First-principles data

## bare monoclinic HfO2(001), surface Hf atom (bonded to 6 O; 0.9 Å below the adsorbate-free surface's top heavy atom) beside reacted SiF4 (split into F3Si (on Hf and O) and F (on Hf)), coverage 0.95 per nm²
r²SCAN on r²SCAN+rVV10 geometries results
remark: the surface is metastable, as it has a lower form; other products may be lower
Bader charge of Hf (ground state): 2.62 e
Bader charge of Hf (with the core hole, counting its charge): 2.77 e

## zircon-type hafnium silicate, vanadium on the Si site
DD-RSH-CAM results
remark: this method missed its lab check on levels
emission width at 300 K (hole capture at charge -1): 0.84 eV

## β-Si3N4(0001) surface with 6.0 NH2/nm² and 6.0 NH/nm², reaction Si-N-H* + AlCl3 → Si-N-AlCl2* + HCl (next cycle's ligand exchange; following N-H* + SiCl4 → N-SiCl3* + HCl and then N-SiCl3* + NH3 → N-SiCl2(NH2)* + HCl and then N-SiCl2(NH2)* + NH3 → N-SiCl(NH2)2* + HCl and then N-SiCl(NH2)2* + NH3 → N-Si(NH2)3* + HCl; the grafted Si is bonded to one NH of the surface), in-plane supercell area of 1.50 nm²
r²SCAN+rVV10 results
remark: this method missed its lab check on barriers
activation barrier (from the adsorbed state): 0.82 eV
transition-state energy (relative to the separated reactants): -1.66 eV
reverse barrier (from the adsorbed products): 0.07 eV
overall barrier (largest rise from any state to a later one, desorption included): 1.17 eV

## 4H-silicon carbide, Si–H complex (Si_C–H_i), at the h site of C, total magnetic moment 0 μ_B for q = +1 and 1 μ_B for q = 0, metastable configuration for q = +1
HISS results
remark: one charge is never the lowest (negative U); one vibration describes it poorly; from an extrapolated curve; such values missed their lab check
Huang Rhys factor (charge 0, from the geometry of charge +1): 18

## α-cristobalite SiO2 (101) with a trimethylsiloxy grafting density of 2.4 nm⁻² and a surface OH density of 2.4 nm⁻², C atom (in a molecule with no bond to the surface; bonded to 3 H and N; one of 6 alike) of intact adsorbed HfCp(NMe2)3, surface concentration Γ = 0.61 nm⁻²
HSE06 ΔSCF on r²SCAN+rVV10 geometries results
remark: not checked against measurements; one of several forms of this termination
core-level C 1s binding-energy shift (relative to C bonded to 3 H and N in gaseous HfCp(NMe2)3): -0.74 eV

## amorphous SiO2 between Mo(110) electrodes with 1.8 more O per nm², O atom (bonded to 1 Si at 1.61 Å and 1 Ti at 1.89 Å with an angle of 99°; bonded to the added Ti; 3.3 Å into the amorphous SiO2 from the electrode's outer plane) at Ti on Si's site (2.5 Å into the amorphous SiO2 from the electrode's outer plane) in a stack
PBEsol ΔSCF on r²SCAN geometries results
remark: atoms' shifts narrowly missed their lab check; one small model of the interface; the stack has a lower, rebuilt form; includes a wider rearrangement of the stack; a final state screened by an electron from the metal, up to 1 eV under the poorly screened one; the oxide's binding energies are probably too high
core-level O 1s binding energy (from the Fermi level, calibrated to one measured line): 530.59 eV

## interstitial H in amorphous In-Sn-Zn oxide (In:Sn:Zn = 3:1:2)
r2SCAN results
remark: a learned potential made the glass; not checked against measurements; the RPA puts such levels lower in energy; some of its traps are shallow in r2SCAN, and may ionise in a larger cell
standard deviation over samples of the transition level (+1/-1, between each charge's most stable site): 0.14 eV

## scandium- and phosphorus-doped TiO2 anatase (1 Sc and 1 P in place of titanium in 16 formula units), most stable arrangement identified, P1 cell fully relaxed at 0 GPa, ideal anatase axis convention with a ≤ b
LDA results
remark: the same calculation in PBEsol on the r2SCAN+rVV10 structure missed its lab check
optical permittivity along a: 6.61
optical permittivity along b: 6.15
optical permittivity along c: 5.71

## wurtzite aluminum nitride, Be–Ge complex (Be_Al–Ge_Al), q = +1, S = 1/2, approximately C1 symmetry
PBEsol on HSE06 geometries results
net spin on all the Al atoms: 0.02 electrons
net spin on all the Be atoms: 0.01 electrons
net spin on all the Ge atoms: 0.00 electrons
net spin on all the N atoms: 0.97 electrons

## bare (111)-oriented rhodium surface, ordered monolayer of the phosphonic acid C4H11O3P (R-PO(OH)2 → RPO3H* + ½ H2, R = butyl), molecules packed at 4.6 per nm², 2 to a cell
rev-vdW-DF2 results
number of gauche bonds in the tails: 0 per cell
mean number of bonds to the surface: 2 per molecule
mean bond length from the molecule's O to the surface's Rh: 2.12 Å

## the second transition state in the aqueous cleavage of the Si-Si bond of SiF3-Si(SiH3)(GeH3)2 (a cluster model of SiGe) by HF, 3 further explicit waters, etchant at 1 mol/L, associative path; at this point: Si-Si breaks
B3LYP-D4/C-PCM results
Si-Si distance (bond to the leaving group): 3.289 Å
magnitude of the imaginary frequency: 68 cm-1

## h-boron nitride (P6_3/mmc, no. 194), Be–O complex (Be_B–O_N), defect charge 0, lattice constants taken from experiment
r2SCAN results
Bader charge of B (one atom 3.6 Å from the defect's centre): 2.22 e
Bader charge of N (one atom 3.7 Å from the defect's centre): -2.22 e